Calculated properties

1. GeSc$_2$Te$_4$ (I$\bar{4}$m2): DFT (LDA) (remark: doubtful: it includes the strain energy of another functional's geometry) energy relative to the R3m structure 37.23 meV/atom
2. BSe (Fmm2): rev-vdW-DF2 energy relative to the R3m structure 2.37 meV/atom
3. ZnSnN$_2$ (P2$_1$/c): r²SCAN+rVV10 (remark: doubtful: it includes the strain energy of another functional's geometry) energy relative to the R3m structure -43.18 meV/atom
4. GaSCl (P3m1): N12 (remark: doubtful: it includes the strain energy of another functional's geometry) energy relative to the R3m structure -0.61 meV/atom